DFT results

Crystal & Space group & Case & Functional & Remark & Configuration-coordinate difference ΔQ between the q = +1 and q = 0 equilibrium geometries [amu^½ Å] & ΔR$_{max}$ between charge states +1 and 0 [Å] \\
\hline
wurtzite gallium nitride & P6$_3$mc & Mg–vacancy defect pair ($\mathrm{Mg_{Ga}}$–$\mathrm{V_{N}}$), spin-polarized, total moment 1 μB at charge state +1 and 0 μB at charge state 0 & HISS & one charge is never the lowest (negative U) & 3.67 & 0.27 \\